Calculated properties

Calculations on a silicon dangling bond back-bonded to three silicon atoms near the interface of SiO2 with Si(001) (0.7 Å into the Si from interface 2, total charge 0, reaction: Si-H → bare Si + H on a nearby anion) with HSE06 + transition-state theory with a kT/h prefactor (remark: one path at one site in one model; this method missed its lab check) yield a log10 of the ZPE-corrected forward rate constant in s⁻¹ at 125 °C of -17.1 and a log10 of the ZPE-corrected forward rate constant in s⁻¹ at 400 °C of -4.6.